DFT results

- Mg6NiAg5 (Immm): r²SCAN incompressibility 74 GPa